Calculated properties

rhombohedral FeAlO2 (R-3m, No. 166) by r2SCAN+U => density 4.65 g/cm³, energy above competing phases 209 meV/atom, states at Fermi level 0.06 per eV per atom
orthorhombic LuIrSi (Pnma, No. 62) by r2SCAN => formation energy -1.18 eV per atom
triclinic Li13Co6RuO20 (P1, No. 1) by r2SCAN+U => volume 8.1 Å³ per atom
hexagonal TmPdZn (P-62m, No. 189) by PBE => formation energy -0.76 eV per atom
M-type LuTaO4 by r2SCAN => formation energy -3.52 eV per atom
orthorhombic Tm2Te3 (Fddd, No. 70) by r2SCAN+rVV10 => shear modulus 26 GPa, Young's modulus 64 GPa
NiPt(CN)6 (Fm-3m) by r2SCAN+rVV10 => formation energy 0.35 eV per atom
trigonal Zn3In2S6 (P3m1, No. 156) by PBE => formation energy -0.64 eV per atom
rhombohedral AlU3O6(OH)6 (R-3, No. 148) by r2SCAN+U (remark: the magnetic order is undecided) => largest atomic moment 0.85 μB, magnetisation 0.00 T, lead of parallel spins over the best other order -7 meV per magnetic atom
NaLu2OF5 (P1) by r2SCAN => density 7.74 g/cm³, energy above competing phases 48 meV/atom, cohesive energy 5.86 eV/atom
(C2H8N)2(Br2)Br2 (C2/m) by HSE06+D3 => volume 11.9 Å³ per atom
Ra2BaPtPo2 (P-3m1), compare: mixture by RPBE => volume in RPBE 46.24 Å³ per atom, formation energy in RPBE -1.192 eV per atom
K3CoF6 (C2/c) by r2SCAN+U => energy to give off F2 4.64 eV per molecule, mass that the first step gives off as F2 6.5 %
KNbO2 (P63/mmc) by r2SCAN+rVV10 => volume 12.5 Å³ per atom
rhombohedral Ga4SnTe4Se (R3m, No. 160) by r2SCAN+rVV10 => formation energy -0.40 eV per atom
monoclinic N2TeS2Cl2 (C2/c, No. 15) by r2SCAN+D4 => formation energy 0.00 eV per atom